DFT results

tetragonal AlScYLaO6 (space group No. 77) was studied in r2SCAN meta-GGA, where its electronic dielectric permittivity εel (r2SCAN meta-GGA) equals 4.33. orthorhombic SnCa2O4 (space group No. 55) was studied in r2SCAN meta-GGA, where its electronic dielectric permittivity εel (r2SCAN meta-GGA) equals 3.66. tetragonal SnGa4ZnBeGeP8 (space group No. 111) was studied in r2SCAN meta-GGA, where its electronic dielectric permittivity εel (r2SCAN meta-GGA) equals 9.80. triclinic Hf2BiYO8 (space group No. 1) was studied in r2SCAN meta-GGA, where its electronic dielectric permittivity εel (r2SCAN meta-GGA) equals 4.95. orthorhombic PbCa2O4 (space group No. 55) was studied in r2SCAN meta-GGA, where its electronic dielectric permittivity εel (r2SCAN meta-GGA) equals 4.27. monoclinic Hf2ScBiO8 (space group No. 3) was studied in r2SCAN meta-GGA, where its electronic dielectric permittivity εel (r2SCAN meta-GGA) equals 4.92. WTe3O12 (space group R-3) was studied in r2SCAN meta-GGA, where its electronic dielectric permittivity εel (r2SCAN meta-GGA) equals 4.85. Within r2SCAN meta-GGA, monoclinic TiAlGaZnN4 (space group No. 7) is found to have an electronic dielectric permittivity εel (r2SCAN meta-GGA) of 5.92.